Calculated properties

wurtzite ZnO in P63mc, Na on Zn's site next to a vacancy of O, charge 0, spin 1/2, about Cs symmetry, nucleus: O with 4 Zn at 1.93 to 2.01 Å, 4.6 Å from the atom with the most spin | r²SCAN on HSE06 geometries (remark: this charge is never the stable one; in a test radical the isotropic part was over 25% off the all-electron value) | isotropic ¹⁷O hyperfine coupling a: -14.1 MHz | axial ¹⁷O hyperfine coupling b (A∥ = a + 2b): -3.82 MHz
HF attack on a GaF₂(H₂O)-OGa(OH)₂(H₂O) cluster representing Ga₂O₃ with Ga–O bond rupture in aqueous medium, 3 further explicit waters, etchant at 1 mol/L, a path on which the metal first binds the new group | LC-ωPBE-D3(BJ)/SMD//B3LYP-D4 (remark: this method missed its lab check; includes the metal's uptake of water; the metal may hold too few waters; forms with a further bridge, which can be much lower, were left out) | Gibbs energy of the reactant complex relative to the separated reactants (25 °C): -17.8 kJ/mol | Gibbs energy of the first transition state relative to the separated reactants (Ga-F forms and H transfer, 25 °C): 3.5 kJ/mol | Gibbs energy of the intermediate relative to the separated reactants (with the bond whole and a new group other than water on the metal, 25 °C): -33.7 kJ/mol
alpha-Al2O3 in R-3c, Cl on O's site next to Ga on Al's site, in its lowest form at each charge | HSE06 hybrid DFT (remark: not checked against measurements) | transition level above valence band (+1/-1): 6.65 eV | pressure coefficient of the transition level's height above the valence band (+1/-1): 33 meV/GPa | pressure coefficient of the transition level's depth below the conduction band (+1/-1): 18 meV/GPa
Mo(PF3)6 adsorbed on Si-terminated tetragonal MoSi2(112) precovered with 1.2 N(CH3)2 per nm², 1.65 nm² cell | rev-vdW-DF2 (remark: this method missed its lab check on clean surfaces) | adsorption energy (negative if bound): -0.60 eV | change in adsorption energy from the clean surface (positive if weaker): -0.08 eV
Zn₂SiO₄ (amorphous), reaction Si-O + H2 → Si-H + H-O of one molecule with one Si-O bond, at one 1.6 Å bond picked for a low transition state, with the attacked Si bonded to 4 O, and the leaving O to 1 Si and 1 Zn at an angle of 109° to the bond | rev-vdW-DF2 on r²SCAN+rVV10 geometries (remark: barely checked against measurements; a learned potential made the glass; probably about 0.2 eV too low, to judge by coupled cluster on molecules; the search is unsure in glasses with a metal; reducing the cations instead may be far more favourable; the highest of 2 saddles; a higher saddle may lie on the way) | transition-state energy (relative to the free gas and the empty glass): 1.07 eV
germanium in Fd3̄m, ordered alloy with gallium at a site fraction x = 1/16 on the germanium sublattice, neutral Ge15Ga cell of symmetry F-43m | r2SCAN meta-GGA | mean lattice constant a (of the host's cell): 5.682 Å
Cu substituting for Ru at the Σ5 (210)[001] symmetric tilt grain boundary in CsCl-type RuAl, one solute atom per 1.19 nm² | r2SCAN meta-GGA (remark: not checked against measurements) | segregation energy from a substitutional site in bulk RuAl (negative if bound) (most stable site): 0.05 eV
Si(100)-(2×1), with one H on each dimer atom, reaction Si-H* + Si3H8 → Si-SiH2(SiH3)* + SiH4 (ligand exchange on a hydrogen-ended surface), 1.18 nm² cell | HSE06-D3(BJ)//r²SCAN+rVV10 with a CCSD(T) cluster correction (remark: not checked against measurements) | activation barrier (from the adsorbed state): 2.61 eV | transition-state energy (relative to the separated reactants): 2.00 eV | reverse barrier (from the adsorbed products): 2.76 eV | overall barrier (largest rise from any state to a later one, desorption included): 2.61 eV
cubic iridium in Fm3̄m, antimony diffusion via vacancies, on Ir's site, paired with a vacancy of Ir | r2SCAN meta-GGA | Bader charge of Sb (in the lowest state): 0.97 e | magnetic moment of Sb (in the lowest state): 0 μB | relaxation volume (in the lowest state): -0.2 Å³ | shortest Sb-Ir distance (in the lowest state): 2.68 Å
gas-phase reaction Ti(OMe)3(OtBu) → Ti(OMe)3 + OtBu | a collision-limit estimate on PBE0-D3(BJ) (remark: not checked against measurements) | log10 of an upper bound on the high-pressure rate constant in s⁻¹ (200 °C): -22.4 | log10 of an upper bound on the high-pressure rate constant in s⁻¹ (300 °C): -14.9 | log10 of an upper bound on the high-pressure rate constant in s⁻¹ (400 °C): -9.7
elementary step H₂O(ad) → OH(ad) + H(ad) on acac-modified Ru(101̄5) (ligand density 1.8 nm⁻²), 1.69 nm² cell, acac: acetylacetonate | optB88-vdW//rev-vdW-DF2 (remark: the same calculation in rev-vdW-DF2 missed its lab check on clean surfaces' barriers; the clean surface's cell may differ in width) | energy of the transition state less that on the clean surface, both relative to the gas: 0.13 eV
cubic tantalum carbide in Fm3̄m, interstitial argon (Arᵢ), most stable site, Ar taken from Ar gas | PBEsol on rescaled r²SCAN geometries (remark: not checked against measurements; the small cell strains the interstitial, raising its energy) | solution energy (without zero-point energy): 13.93 eV | solution energy (with zero-point energy from r2SCAN): 13.98 eV
a-InGaZnO (In:Ga:Zn = 5:1:3), O atom (bonded to 1 In, 1 Ga and 2 Zn; 3.05 Å from the defect) at an O vacancy with one H 3.0 Å away (charge -1; as H on metal; the missing O was bonded to 1 Ga and 2 Zn; the metals nearest to the vacant site are Ga at 1.6 Å, Zn at 1.7 Å, Zn at 2.0 Å, Zn at 3.0 Å and Zn at 3.2 Å) | r2SCAN meta-GGA (remark: such values missed their lab check; a learned potential made the glass; it may ionize in a larger cell; metals trap two of the electrons, and in HSE06 such forms are almost never as stable as charge +1) | quadrupole coupling C_Q of ¹⁷O: 2.26 MHz | field-gradient asymmetry η: 0.76
oxygen interstitial close to the amorphous Al₂O₃/amorphous SiO₂ interface, 2.7 Å into the amorphous Al2O3 from interface 1, bonded to 1 Al + 1 Si at charge 0, bonded to 3 Al at charge -2 | HSE06 hybrid DFT (remark: one site in one model; shallow levels aren't counted; includes a wider rearrangement of the stack; the defect moves or rebonds away from this site) | stable charge with the Fermi level at the VBM of amorphous Al2O3: 0.00 e | stable charge with the Fermi level at the CBM of amorphous Al2O3: -2 e
one He atom on free-standing monolayer 1H-MoS2 with a vacancy of one Mo and three of its S neighbours (cut from the upper face), at the transition state for passing through | rev-vdW-DF2 on r²SCAN+rVV10 geometries (remark: the defect has reconstructed, with an atom moved to another site) | net spin moment: 0.00 μB
Ta_Al defect near the interface between amorphous Al₂O₃ and the amorphous InGaZnO₄ beneath it, 0.4 Å into the amorphous Al2O3 from interface 2, at a site bonded to 4 O | TASK (remark: one site in one model; shallow levels aren't counted; includes a wider rearrangement of the stack) | stable charge across the gap of amorphous InGaZnO4: 2 e
O₂* → 2 O* on CO-precovered Rh(111) (9.9 CO/nm²), 1.01 nm² cell | harmonic transition-state theory on r²SCAN+rVV10//rev-vdW-DF2 (remark: the same calculation in rev-vdW-DF2 missed its lab check on clean surfaces' barriers; any barrier to entering the layer is left out; the slab's lower magnetic state isn't used) | log10 of the reaction probability per collision from the gas (300 °C, if the layer doesn't block it): 0.0
Ru at the Al site in the (111)-oriented Al₃Sc/TiN coincidence-lattice interface with Ti-terminated TiN, most stable site, one solute atom per 0.87 nm², matched at 1:4 surface cells, rotated by 0°, TiN strained by -3.4% and -3.4% | r2SCAN meta-GGA (remark: an idealized interface, with no sites tried inside the TiN) | shortest Ru-Al distance from the solute: 2.74 Å | shortest Ru-Sc distance from the solute: 2.75 Å | Voronoi volume of the Ru solute: 16.0 Å³
fluorine-terminated (101) surface of α-cristobalite SiO₂ with 4.9 F atoms/nm², C atom (in C9H17N2Zr; bonded to H, 2 C and Zr; one of 5 alike) of reacted ZrCp(NMe2)3 (split into C9H17FN2Zr (with F from the slab, with no bond to the surface) and C2H6N (on Si)), coverage 0.61 per nm² | PBEsol ΔSCF on r²SCAN+rVV10 geometries (remark: its lab check passed, but had no case like this; other products may be lower) | core-level C 1s binding energy (from the vacuum level of the adsorbate-free surface, calibrated to one measured line): 290.30 eV
Ga_Hf defect near the interface between amorphous HfO₂ and the amorphous InGa₃Zn₂O₈ beneath it, 2.6 Å into the amorphous HfO2 from interface 2, at a site bonded to 6 O | r2SCAN meta-GGA (remark: one site in one model; shallow levels aren't counted) | stable charge across the gap of amorphous InGa3Zn2O8: -1 e
w-AlN with 25% of the cation sites occupied by Mg and 25% by Hf (dopants in fully substituted c-axis columns), stress-free, Al24Mg12Hf12N48 cell | DFT (PBEsol) (remark: not checked against measurements) | lattice constant a: 3.333 Å | lattice constant c: 4.934 Å
antipolar o-Hf₀.₅Zr₀.₅O₂ (Pbca) with 6.25% Al cation substitution compensated by 1.56% vacancies on the O sublattice, clamped to the polar phase's (001) plane at +1% biaxial strain, in its own lowest orientation, one quasi-random Hf15Zr15Al2O63 cell | DFT (PBEsol) (remark: not checked against measurements) | calculated band gap (counting any defect levels): 3.66 eV
magnesium oxide, hydrogen-gallium pair (Hᵢ–Ga_Mg), charge +1, spin 1/2, about C4v symmetry, nucleus: Mg with 6 O at 2.04 to 2.20 Å and 1 H at 2.28 Å, 2.28 Å from the atom with the most spin, mean of 4 alike | r²SCAN on HSE06 geometries (remark: this charge is never the stable one; the isotropic part lacks core polarization) | isotropic ²⁵Mg hyperfine coupling a: 0.56 MHz | axial ²⁵Mg hyperfine coupling b (A∥ = a + 2b): -0.13 MHz
a-HfO₂ (6.7 F/nm²), Cl atom (bonded to B, and to Hf of the surface; Cl-B 1.87 Å, Cl-surface Hf 3.00 Å) of intact adsorbed BCl3, coverage 0.84 per nm² | PBEsol ΔSCF on r²SCAN+rVV10 geometries (remark: not checked against measurements; one small patch, and a learned potential made the glass; the surface is metastable, as it has a lower form) | core-level Cl 2p3/2 binding-energy shift (relative to Cl bonded to B in gaseous BCl3): -2.06 eV
a-InGaZnO (In:Ga:Zn = 3:1:1), O atom (bonded to 3 In and 1 Ga; 2.73 Å from the defect) (the lower in coupling of 2 such) at an O vacancy (charge +2; the missing O was bonded to 4 In; nearest metals In at 2.2 Å, In at 2.6 Å, In at 2.7 Å, In at 3.1 Å and In at 3.6 Å) | r2SCAN meta-GGA (remark: such values missed their lab check; a learned potential made the glass) | quadrupole coupling C_Q of ¹⁷O: -2.73 MHz | field-gradient asymmetry η: 0.73
gallium nitride, phosphorus-boron pair (P_N–B_Ga), charge +1, spin 1/2, about Cs symmetry, nucleus: Ga with 3 N at 1.92 to 1.93 Å and 1 P at 2.25 Å, 2.25 Å from the atom with the most spin, mean of 2 alike | HSE06 hybrid DFT (remark: this charge is never the stable one; the isotropic part lacks core polarization) | isotropic ⁶⁹Ga hyperfine coupling a: -38.2 MHz | axial ⁶⁹Ga hyperfine coupling b (A∥ = a + 2b): 4.20 MHz
Zn/Hf co-substituted wurtzite AlN with cation-site fractions of 8.33% Zn and 8.33% Hf, (0001) film at +3% biaxial strain, one quasi-random Al40Zn4Hf4N48 cell, lowest unconstrained path found for polarization reversal in 48 formula units | DFT-LDA (remark: not checked against measurements) | switching barrier: 66.9 meV per formula unit
In_Si–H near the SiO₂-on-Si(001) interface, model 3, 3.4 Å into the Si from interface 1 | HSE06 hybrid DFT (remark: one site in one model; the passivant doesn't stay bonded at the defect; its rebonding leaves an atom further out short of a bond; its depth differs with its charge; not checked against measurements) | binding energy (positive if bound) relative to a free H atom (charge -1 before and after): 0.83 eV
Ni growth on Ni(111) by thermal ALD from the amidinate Ni(Me-amd)2 and then Zn(C₂H₅)₂, doses: 10 Pa for 2 s then 100 Pa for 10 s, with 5 s purges, Me-amd: N,N'-dimethylacetamidinate | a mean-field microkinetic model on rev-vdW-DF2 (worse than guessing on published processes) (remark: this model missed its lab check; the model has no sink for the precursor's carbon, so any that stays limits growth; the cycles deposit an excess of the co-reactant's metal, with solid C favoured; the co-reactant alone keeps depositing its own metal; the outcome rests on a by-product's vapour pressure, which is very unsure) | net Ni growth per cycle (100 °C): 0.00 atoms/nm²
SiH₃SiH₂SiH₂ on Co/Si-terminated CoSi(100) with 3.4 preadsorbed CO per nm², 1.17 nm² cell | optB88-vdW//rev-vdW-DF2 (remark: the same calculation in rev-vdW-DF2 missed its lab check on clean surfaces; an adsorbate has partly split) | formation energy (against SiH4(g) and H2(g)): -2.42 eV
orthorhombic lutetium monosilicide in Cmcm, lutetium atoms randomly occupying silicon lattice sites, 6.2 per 100 lattice sites, or 12% of the Si sites | DFT (PBEsol) (remark: many defects may have changed form on relaxing; a cell changed shape, which a film might not allow) | root-mean-square displacement of the atoms from their lattice sites: 0.26 Å | largest principal strain against the perfect crystal at equal volume (in any cell, uncertain by up to 2 points): 3.2 %
the aqueous cleavage of the Ga-N bond of Ga(OH)2(H2O)-NHGa(OH)2(H2O) (a cluster model of GaN) by H2SO4, 3 further explicit waters, etchant at 1 mol/L, its parts already together, a path on which the metal first binds the new group | ωB97M-V/SMD//B3LYP-D4 (remark: this method missed its lab check; includes the metal's uptake of water; the metal may hold too few waters; forms with a further bridge, which can be much lower, were left out) | electronic energy of the reactant complex relative to the separated reactants: -147.2 kJ/mol | electronic energy of the first transition state relative to the separated reactants (Ga-O forms): -125.4 kJ/mol | electronic energy of the intermediate relative to the separated reactants (with the bond whole and a new group other than water on the metal): -169.1 kJ/mol | electronic energy of the product complex relative to the separated reactants: -175.6 kJ/mol